{"compound": "Ag3CuBr8", "space_group": "R-3m", "system": "at 2 GPa", "method": "PBEsol+DMFT", "theoretical band-gap energy [eV]": 0.0}
{"compound": "HfTiNbSn", "space_group": "P4mm", "system": "(001) biaxial strain, ε = +0.8%", "method": "HSE06", "theoretical band-gap energy [eV]": 0.0}
{"compound": "C4H12Cl6O4Ta2", "space_group": "P-1", "method": "r2SCAN+D3(BJ)-ATM", "theoretical band-gap energy [eV]": 3.7}
{"compound": "Sc5Au3", "space_group": "P4/mmm", "method": "HSE06", "theoretical band-gap energy [eV]": 0.0}
{"compound": "InGaTeS", "space_group": "Pm", "system": "Pm order with 0% unlike pairs", "method": "rev-vdW-DF2", "theoretical band-gap energy [eV]": 0.3}
{"compound": "PbTiAs2O8", "space_group": "C2/m", "system": "+3% biaxial strain in the (010) plane", "method": "LC-ωPBE", "theoretical band-gap energy [eV]": 9.5}
{"compound": "MnFePtCo", "space_group": "Imm2", "system": "uniaxial strain ∥ [100]: -2.4%", "method": "BEEF-vdW", "theoretical band-gap energy [eV]": 0.0}
{"compound": "C6HCl2N3O6", "space_group": "C2", "system": "under an applied pressure of 1.5 GPa", "method": "GW (G₀W₀@r2SCAN)", "theoretical band-gap energy [eV]": 5.1}